Simulation summary

1. NaGaSeS (I212121): r²SCAN+rVV10 energy above the convex hull 7 meV atom⁻¹, E_coh per atom 3.55 eV atom⁻¹, theoretical density 3.54 g/cc
2. Co3In2S2 (R-3m): r²SCAN R at λ = 450 nm 41 %, R at λ = 550 nm 44 %, R at λ = 633 nm 48 %, R at λ = 650 nm 48 %
3. Cl8Li2MnSn (P2/m): r²SCAN+U+rVV10 absolute local spin moment on Mn including SOC 4.42 μ_B
4. HgTe4Zn3 (Pmn21): r²SCAN+rVV10 shear modulus 21.2 GPa, Young modulus 55.7 GPa, Poisson's coefficient ν 0.31, theoretical density 6.36 g/cc, bulk modulus B 49.7 GPa, elastic anisotropy (universal index) 0.28
5. CoCuZnZr2 (P21/m): r²SCAN T_CW -100 K
6. NiAs-type NbS (P63/mmc): r²SCAN average Nb Bader charge 1.34 e, average S Bader charge -1.34 e
7. MgIn3Ga3 (R-3): r²SCAN N_5s(E_F) of In in states/(eV·In atom) 0.13, N_5p(E_F) of In in states/(eV·In atom) 0.28, N_4s(E_F) of Ga in states/(eV·Ga atom) 0.12, N_4p(E_F) of Ga in states/(eV·Ga atom) 0.29
8. AuSbO4 (Cmmm): r²SCAN+rVV10 c-axis electron effective mass 0.80 m₀, electron m* (∥ a) 1.0 m₀